Calculated properties

RPBE run on Sr-Pt-Al compound Sr2Pt7Al12 in P-6 (remark: +0.17 eV on another face) finished: DFT-RPBE CH3 adsorption energy = 0.38 eV
RPBE run on cobalt oxide Co5O8 in F-43m, (100) surface finished: DFT-RPBE CH3 adsorption energy = 0.68 eV